Si vacancy near the interface of nitrided SiO2 on Si0.75Ge0.25(110) strained to Si, depth 2.7 Å in Si0.75Ge0.25 from interface 1, site bonded to 2 Ge and 2 Si, EF at VBM of Si0.75Ge0.25, relative to Si / HSE (remark: one site in one model; a nearby site is lower; a lower state of another sort isn't counted; includes a wider rearrangement of the stack; its rebonding leaves an atom further out short of a bond; not converged with the cell's size; not checked against measurements) / E^f (q = +2) 3.14 eV / E^f (q = +1) 2.86 eV
H_i near the m-HfO2(001)/a-SiO2 interface, 0.2 Å into the amorphous SiO2 from interface 2, bonded to 1 O at charge +2, bonded to 1 Hf + 1 Si at charge -1, Fermi level at the VBM of monoclinic HfO2, against H2 molecules / HSE (remark: one site in one model; not checked against measurements) / E^f (q = +2) -2.62 eV / E^f (q = +1) -2.96 eV / E^f (q = -1) 5.42 eV
vacant oxygen site near the boundary between (11-20)-oriented ZnO and its amorphous Al2O3 overlayer, 3.5 Å inside amorphous Al2O3 from interface 2, site coordinated by 3 Al, Fermi level at the valence band maximum of ZnO, relative to O2 molecules / r²SCAN (remark: one site in one model; not converged with the cell's size; not checked against measurements) / E^f (q = +1) 4.52 eV
fluorine interstitial (F_i) in amorphous Ga-Zn oxide with Ga:Zn = 1:2, at a site where it rests at charge -1 as a fluoride ion, with F bonded to Zn at 2.05 Å, Zn at 2.05 Å, Zn at 2.09 Å, Zn at 2.44 Å, Fermi level at the conduction band minimum, against ½F2 / HISS (remark: a learned potential made the glass; not checked against measurements; one site in one model) / defect formation energy E^f[X^q] for q = -1 -4.25 eV
CHOH adsorbed on Ir(111) precovered with 1.9 (Cp) per nm², 1.61 nm² cell / rev-vdW-DF2 (remark: this method missed its lab check on clean surfaces; the layer has a lower arrangement that the search missed) / formation energy relative to CH4(g), H2O(g) and H2(g) 1.09 eV
CH3N(CH)CH2(ads) on NiAl(100) with Al termination / r²SCAN+rVV10//rev-vdW-DF2 (remark: the same calculation in rev-vdW-DF2 missed its lab check) / formation energy relative to CH4(g), NH3(g) and H2(g) 1.91 eV
Al vacancy near the interface of SiO2 on polar Al0.25Ga0.75N surfaces, 5.8 Å into the Al0.25Ga0.75N from interface 1, the metal face, (0001), of Al0.25Ga0.75N against SiO2, at a site bonded to 4 N, Fermi level at the VBM of Al0.25Ga0.75N, against fcc Al / HSE (remark: one site in one model; the defect moves or rebonds away from this site; not converged with the cell's size; a hybrid's energy for a metal is a doubtful reference; not checked against measurements) / E^f (q = +2) 7.35 eV
fluorine interstitial (F_i) in amorphous In-Ga oxide with In:Ga = 2:1, mean over 4 sites with 3 In around the defect's anion, Fermi level at the conduction band minimum, against ½F2 / HSE (remark: a learned potential made the glass; not checked against measurements) / defect formation energy E^f[X^q] for q = -1 -2.95 eV
CH3CH(CH3)NC(C)NCH(CH3)CH3 adsorbate on the Co/Si-terminated CoSi2(110) facet / rev-vdW-DF2 (remark: this method missed its lab check) / formation energy relative to CH4(g), NH3(g) and H2(g) 6.08 eV
O vacancy in the interfacial region between HfO2 and the Ga-terminated GaAs(001) substrate, 1.1 Å into the amorphous HfO2 from interface 2, the lower cation-terminated (001) face of GaAs against HfO2, at a site bonded to 1 Ga + 2 Hf, Fermi level at the VBM of GaAs, against O2 molecules / HISS (remark: one site in one model; not checked against measurements) / E^f (q = +1) 4.98 eV / E^f (q = 0) 5.44 eV
Zr(cyclo[CCHCHCHCH])(N(CH3)2)3 adsorbed on Al-terminated D023-ZrAl3(110) / r²SCAN+rVV10//rev-vdW-DF2 (remark: the same calculation in rev-vdW-DF2 missed its lab check) / energy of formation from Zr(s), CH4(g), NH3(g) and H2(g) 8.43 eV
H interstitial near the HfO2/GaN(0001) interface, GaN(0001) Ga-face/amorphous HfO2, interface 1, 3.9 Å into the HfO2, bonds to 1 O (q = +1), to 3 Hf (q = -1), EF at EV of GaN, chemical potential from H2 molecules / HSE (remark: one site in one model; includes a wider rearrangement of the stack; not checked against measurements) / E^f (q = +1) -4.62 eV
CN on the (321) surface of molybdenum precovered with 9.0 carbon atoms per nm², cell cross-section 1.11 nm^2 / rev-vdW-DF2 (remark: this method missed its lab check on clean surfaces; the surface itself rearranges; the search may have missed a lower arrangement of the layer; may include a further rebuilding of the surface) / formation energy relative to CH4(g), NH3(g) and H2(g) 0.93 eV / ΔΔE_ads vs. clean surface (positive = weaker binding) 0.58 eV
interstitial C near the interface of nitrided SiO2 on the polar faces of 4H-SiC, 5.4 Å into the 4H-SiC from interface 2, the C face, (000-1), of 4H-SiC against nitrided SiO2, bonded to 1 C + 2 Si at charge +2, bonded to 4 Si at charge -2, Fermi level at the VBM of 4H-SiC, against graphite / r²SCAN (remark: one site in one model; not checked against measurements) / E^f (q = +2) 4.72 eV / E^f (q = +1) 5.14 eV / E^f (q = 0) 6.25 eV / E^f (q = -1) 8.64 eV
CH2N adsorbed on silicon-terminated Mo3Si(110) after deposition of 17.7 at./nm² of silicon, cell cross-section 1.35 nm^2 / RPBE//rev-vdW-DF2 (remark: the same calculation in rev-vdW-DF2 missed its lab check on clean surfaces; the surface itself rearranges; the layer rearranges into a higher form than its reference, and a lower one may exist; the search may have missed a lower arrangement of the layer) / formation energy relative to CH4(g), NH3(g) and H2(g) 1.64 eV / ΔΔE_ads vs. clean surface (positive = weaker binding) -0.14 eV
CH2 adsorbed on Ru(0001) precovered with 2.0 CH2CHCHCH2 per nm², 1.02 nm² cell / r²SCAN+rVV10//rev-vdW-DF2 (remark: the same calculation in rev-vdW-DF2 missed its lab check on clean surfaces) / E_f (vs. CH4(g), H2(g)) 0.56 eV / ΔΔE_ads vs. clean surface (positive = weaker binding) 0.19 eV
interstitial H near the interface of amorphous La2O3 on amorphous SiO2, 2.4 Å into the amorphous SiO2 from interface 1, bonded to 1 O at charge +1, bonded to 1 Si at charge -1, Fermi level at the VBM of amorphous La2O3, against H2 molecules / HSE (remark: one site in one model; not checked against measurements) / E^f (q = +1) -1.42 eV / E^f (q = 0) 2.32 eV
CH3CHI adsorbed on Rh(111) with a precoverage of 9.9 CO nm⁻², cell cross-section 1.01 nm^2 / RPBE//rev-vdW-DF2 (remark: the same calculation in rev-vdW-DF2 missed its lab check on clean surfaces; the layer rearranges into a higher form than its reference, and a lower one may exist; an adsorbed state may be short-lived) / formation energy relative to CH4(g), HI(g) and H2(g) 3.88 eV
Rh(CH2CHCH2)(CO) adsorbed on Si-terminated MnP-type RhSi(011) (axes b < a < c) precovered with 15.2 Si per nm², 1.58 nm² cell / optB88-vdW//rev-vdW-DF2 (remark: the same calculation in rev-vdW-DF2 missed its lab check on clean surfaces) / energy of formation from Rh(s), CH4(g), H2O(g) and H2(g) 3.43 eV
H at an O vacancy site in amorphous In Y oxide with In and Y in the atomic ratio 5:1, mean over sites, Fermi level at the conduction band minimum, against ½O2 and ½H2 / HSE (remark: a learned potential made the glass; not checked against measurements) / defect formation energy E^f[X^q] for q = +1 3.22 eV
AlCl3I* on Al/Cu-terminated θ-CuAl2(101) / RPBE//rev-vdW-DF2 (remark: the same calculation in rev-vdW-DF2 missed its lab check; some starts fell apart, so it may be short-lived) / energy of formation from Al(s), HCl(g), HI(g) and H2(g) -4.14 eV
SiH2F adsorbed on Si-terminated ZrSi2(021) (axes c < a < b) / r²SCAN+rVV10//rev-vdW-DF2 (remark: the same calculation in rev-vdW-DF2 missed its lab check) / formation energy relative to HF(g), SiH4(g) and H2(g) -2.33 eV
Ru/Si-terminated CsCl-type RuSi(110) precovered with 10.3 Si per nm², with SiHI2 adsorbed, cell cross-section 0.97 nm^2 / RPBE//rev-vdW-DF2 (remark: the same calculation in rev-vdW-DF2 missed its lab check on clean surfaces) / formation energy relative to HI(g), SiH4(g) and H2(g) -1.46 eV / ΔΔE_ads vs. clean surface (positive = weaker binding) 0.70 eV
interstitial H near the interface of h-BN on monolayer WSe2, 0.5 Å into the monolayer WSe2 from interface 2, bonded to 1 N at charge +1, bonded to 1 B at charge -1, Fermi level at the VBM of monolayer WSe2, against H2 molecules / r²SCAN+rVV10 (remark: one site in one model; not converged with the cell's size; not checked against measurements) / E^f (q = -1) 2.77 eV
self-trapped holes (a peroxide at charge +2) in amorphous In-Ga oxide (In:Ga = 1:5), on atoms within a few Å of an O site at the top of the valence band, originally bonded to Ga at 1.85 Å, Ga at 1.90 Å, In at 2.23 Å, Fermi level at the conduction band minimum, against the perfect film / HISS (remark: a learned potential made the glass; not checked against measurements, and a related check on crystals missed; one site in one model) / defect formation energy E^f[X^q] for q = +2 5.60 eV
O vacancy near the interface of HfO2/SiO2 on the (110) surface of Si, 0.3 Å into the amorphous SiO2 from interface 2, the first interface of SiO2 with HfO2, at a site bonded to 1 Hf + 1 Si, Fermi level at the VBM of Si, against O2 molecules / HSE (remark: one site in one model; includes a wider rearrangement of the stack; not converged with the cell's size; not checked against measurements) / E^f (q = +2) 2.91 eV
Ta(cyclo[CCHCHCHCH])(CO)4 adsorbed on N-terminated ε-TaN(10-11) / optB88-vdW//rev-vdW-DF2 (remark: the same calculation in rev-vdW-DF2 missed its lab check; an adsorbate's ring lies on the surface, and has nearly left its metal; some starts fell apart, so it may be short-lived) / energy of formation from Ta(s), CH4(g), H2O(g) and H2(g) 8.22 eV
oxygen vacancy in amorphous Sn–Zn–O (Sn:Zn = 2:1), mean over 3 O sites surrounded by 3 Sn, EF at the conduction-band minimum, referenced to ½O2 / HSE (remark: a learned potential made the glass; not checked against measurements; some of its traps are shallow in r2SCAN, and may ionise in a larger cell) / defect formation energy E^f[X^q] for q = 0 3.23 eV
HfNBr3 adsorbate on the Hf/N-terminated HfN(100) facet / r²SCAN+rVV10//rev-vdW-DF2 (remark: the same calculation in rev-vdW-DF2 missed its lab check) / energy of formation from Hf(s), HBr(g), NH3(g) and H2(g) -9.40 eV
interstitial F in amorphous InGaZnO4 (cooled at 3 K/ps), at a site where it rests at charge -1 as a fluoride ion, with F bonded to Zn at 2.04 Å, In at 2.23 Å, Zn at 2.30 Å, In at 2.43 Å, Fermi level at the conduction band minimum, against ½F2 / HSE06 (relaxed in HSE06) (remark: a learned potential made the glass; not checked against measurements; one site in one model; includes a lasting rearrangement of the glass) / defect formation energy E^f[X^q] for q = -1 -3.15 eV
interstitial F near the interface of amorphous HfO2 on amorphous InGaZn4O7, 0.4 Å into the amorphous InGaZn4O7 from interface 2, bonded to 2 Hf at charge +1, bonded to 1 Hf at charge -1, Fermi level at the VBM of amorphous InGaZn4O7, against F2 molecules / HSE (remark: one site in one model; includes a wider rearrangement of the stack; the defect moves or rebonds away from this site; not checked against measurements) / E^f (q = +1) -3.10 eV
SiH3SiH2 adsorbed on Si-terminated C54-TiSi2(111) precovered with 1.7 C6H6 per nm², 1.82 nm² cell / r²SCAN+rVV10//rev-vdW-DF2 (remark: the same calculation in rev-vdW-DF2 missed its lab check on clean surfaces) / E_f (vs. SiH4(g), H2(g)) -0.59 eV